Calculations on a Zn atom (neighbours O at 1.97, 1.97, 1.98, 2.17 and 2.27 Å; nearest metal Zn at 2.99 Å; 2.39 Å from the defect) at interstitial H (charge 0; as H on metal; nearest metals Zn at 1.7 Å, Zn at 2.4 Å, In at 2.8 Å, In at 3.1 Å and Zn at 3.2 Å) in amorphous In-Zn oxide (In:Zn = 2:1) with LAK on r2SCAN geometries (remark: a learned potential made the glass; the structure isn't a minimum in HSE06; this form is never the stable one in HSE06) yield a s-orbital spin population in the atom's PAW sphere of -0.003 electrons, a p-orbital spin population in the atom's PAW sphere of -0.004 electrons and a l = 2 spin population in the atom's PAW augmentation sphere of 0.004 electrons.